Calculations on perovskite BaZrO3 with 1 Ca for Ba in 8 formula units (stress-free, space group Pm) with DD-PBE0 on r²SCAN+rVV10 geometries (remark: not checked against measurements) yield a computed bandgap energy of 5.16 eV.

Calculations on polar o-ZrO2 with 6.25% of the cations replaced by La and 1.56% of the O sites left vacant as compensation ((001) film, biaxial strain ε = -3%, one quasi-random cation arrangement in a Zr30La2O63 cell) with DFT-PBEsol (remark: not checked against measurements) yield a computed bandgap energy (counting any defect levels) of 3.54 eV.

With HSE06 on r²SCAN+rVV10 geometries, we obtain for In-doped wurtzite AlN with In on 33.3% of cation sites ((0001) film, biaxial strain ε = -2%, one quasi-random cation arrangement in an Al32In16N48 cell) (remark: this method missed its lab check) a computed bandgap energy (counting any defect levels) of 3.25 eV.

With DFT (LDA), we obtain for wurtzite GaN with In on 33.3% of the cation sites ((0001) film at -1% biaxial strain, one quasi-random Ga32In16N48 cell) (remark: the same calculation in HSE06 missed its lab check) a computed bandgap energy (counting any defect levels) of 1.09 eV.

With HSE06 on r²SCAN+rVV10 geometries, we obtain for Ce:HfO2 in the monoclinic P21/c structure at 12.5% cation substitution, the dopants filling consecutive adjacent cation planes normal to the polar phase's c axis (Hf28Ce4O64 cell at its equilibrium lattice parameters) (remark: not checked against measurements) a computed bandgap energy (counting any defect levels) of 3.91 eV.

Calculations on the 180° polarization domain wall on (11-20) in wurtzite-structure GaN (armchair-type inversion domain boundary, (0001) biaxial strain -4%) with r²SCAN+rVV10 (remark: not checked against measurements; small changes of the gap are unreliable) yield a computed bandgap energy (of a single domain, on the supercell's k-mesh) of 2.43 eV, a computed bandgap energy (with the walls, on the supercell's k-mesh) of 2.55 eV, an upward shift of the valence band top from its single-domain position of -0.03 eV and a ΔE_CBM (vs. single domain) of 0.10 eV.

Calculations on orthorhombic antipolar Hf0.5Zr0.5O2 (space group No. 61, Pbca) containing gadolinium on 6.25% of its cation sites and charge-balancing oxygen vacancies on 1.56% of its O sites (in-plane lattice fixed to the polar phase's (001) plane at -3% biaxial strain, most stable orientation of this phase, one Hf15Zr15Gd2O63 special quasirandom structure) with DFT-r2SCAN (remark: not checked against measurements; 4f levels left out) yield a computed bandgap energy (counting any defect levels) of 4.01 eV.

Calculations on layered hexagonal phase of AlN with a gadolinium cation fraction of 8.33%, constrained to stay flat (lattice-matched in plane to wurtzite (0001), biaxially strained by +3%, one SQS supercell (Al44Gd4N48)) with DFT-r2SCAN (remark: the same calculation in HSE06 missed its lab check; 4f levels left out) yield a computed bandgap energy (counting any defect levels) of 2.95 eV.

With DFT-HSE06, we obtain for monoclinic (P21/c) HfO2 with Cr on 18.8% of the cation sites and compensating vacancies on 4.69% of the O sites (stress-free, one quasi-random Hf26Cr6O61 cell) (remark: not checked against measurements) a computed bandgap energy (counting any defect levels) of 3.64 eV.

With DFT-r2SCAN, we obtain for polar o-HfO2 with 6.25% of the cations replaced by Al and 1.56% of the O sites left vacant as compensation (in-plane lattice fixed to the polar phase's (001) plane at -3% biaxial strain, most stable orientation of this phase, one Hf30Al2O63 special quasirandom structure) (remark: not checked against measurements) a computed bandgap energy (counting any defect levels) of 4.27 eV.

Calculations on polar orthorhombic (Pca21) HfO2 with In on 18.8% of the cation sites and compensating vacancies on 4.69% of the O sites (stress-free, one quasi-random Hf26In6O61 cell) with r²SCAN+rVV10 (remark: not checked against measurements) yield a computed bandgap energy (counting any defect levels) of 3.40 eV.

Calculations on Ba4Zr3O10 (I4/mmm) with DD-PBE0 on r²SCAN+rVV10 geometries yield a computed bandgap energy of 5.10 eV.